First-principles data

| crystal | symmetry | functional | ρ [g/cm³] | E_hull (compound itself excluded from the hull) [meV atom⁻¹] | cohesive energy per atom [eV atom⁻¹] |
|---|---|---|---|---|---|
| LiNbO3-type ZnGeO3 | R3c | r2SCAN | 6.52 | 81 | 4.47 |